Calculated properties

r2SCAN with half a core hole predicts that an O atom (neighbours In at 2.07 Å (which has 5 O), In at 2.09 Å (5 O), In at 2.12 Å (5 O)) in amorphous In-Zn oxide (In:Zn = 5:1) (defect-free, quenched sample 7, 1 eV broadening, energy scale calibrated to ZnO's measured peak) (remark: such values missed their lab check; a learned potential made the glass) has a photon energy at which the O K-edge absorption cross section first reaches 0.25 Mb of 531.08 eV, an O K-edge absorption centroid position in the 528–548 eV window of 538.12 eV, an energy position of peak 1 of 3 in the O K-edge X-ray absorption near-edge structure of 535.4 eV, an O K-edge absorption peak energy (2nd of 3 peaks) of 537.4 eV and an O K-edge XAS peak energy E_peak (3rd of 3) of 540.8 eV.
rev-vdW-DF2//r2SCAN+rVV10 predicts that the removal of one surface atom as WO2F2(g) on W(110) with 10.6 F atoms per nm² coadsorbed with a pre-existing (2×1) half monolayer of O in three-fold hollow sites (periodic surface cell, 1.13 nm² in area) (remark: not checked against measurements; a rebuilt layer, which a real surface needn't reach; an upper bound) has a minimum removal energy over the sites sampled, any ligands coming from the surface of 3.16 eV.
r2SCAN meta-GGA predicts that a Ga atom (bonded to 5 O; 3.56 Å from the defect) at an O vacancy holding one H (charge -1; as H on metal; the missing O was bonded to 1 Ga and 2 Zn; nearest metals Zn at 1.6 Å, Ga at 1.6 Å, Zn at 2.6 Å, Zn at 2.7 Å and Zn at 3.4 Å) in a-In–Ga–Zn–O with cation ratio In:Ga:Zn = 2:1:1 (remark: not checked against measurements; a learned potential made the glass; it may ionize in a larger cell; metals trap two of the electrons, and in HSE06 such forms are almost never as stable as charge +1; without the cell's charged background, about 0.2 eV higher per unit of positive charge; with the core hole its sign may differ) has a Ga 1s binding energy shift without final-state effects, relative to the Ga average in the defect-free film of -0.37 eV and an initial-state gallium 1s core-electron binding energy minus that of the same atom without the defect of 0.03 eV.
HSE06 on r2SCAN geometries predicts that an O atom (bonded to 4 Zn at 1.90 to 2.05 Å) in amorphous indium zinc oxide with an atomic In:Zn ratio of 1:3 (quenched sample no. 5, free of defects) (remark: such values missed their lab check; a learned potential made the glass) has a C_Q(¹⁷O) of -1.53 MHz.
r2SCAN+rVV10//rev-vdW-DF2 predicts that SiH3CH3_ad → CH3_ad + SiH3_ad on Cl-precovered NbSi2(10-12) (Si-term., 9.1 Cl_ad/nm²) (slab area 1.53 × 10⁻¹⁴ cm² per cell) (remark: the same calculation in rev-vdW-DF2 missed its lab check on clean surfaces' barriers; the layer has a lower arrangement that the search missed; the surface itself rearranges; the layer rearranges into a lower form than its reference; the search may have missed a lower arrangement of the layer; may include a further rebuilding of the surface; the clean surface was searched harder than the layer; only an estimate, as no saddle converged; it binds differently on the clean surface) has a ΔEa,app (covered − clean), with gas-phase reference states of 0.71 eV.
r2SCAN meta-GGA gives a Ga atom (bonded to 5 O at 1.82 to 2.06 Å) in amorphous gallium zinc oxide with an atomic Ga:Zn ratio of 5:1 (quenched sample no. 8, free of defects) (remark: such values missed their lab check; a learned potential made the glass) a C_Q (e²qQ/h) of ⁷¹Ga of 14.6 MHz and a quadrupole asymmetry parameter η of 0.74.
HSE06 on r2SCAN+rVV10 geometries gives polar orthorhombic (Pca21) ZrO2 with Sc on 12.5% of the cation sites and W on 6.25% of the cation sites (stress-free, one quasi-random Zr26Sc4W2O64 cell, uniform polarization reversal through the tetragonal structure) (remark: not checked against measurements) a polarization reversal barrier of 17.3 meV per formula unit.
HISS + one-dimensional multiphonon theory with HSE06 coupling predicts that the point defect Pb_Zn in zinc blende ZnS in F-43m (total magnetic moment 0 μB for q = +2 and 1 μB for q = +1) (remark: other routes probably dominate; such values missed their lab check badly, and real capture can be far faster) has a direct multiphonon hole capture cross-section at 300 K, charge state +1 of 4.1e-22 cm².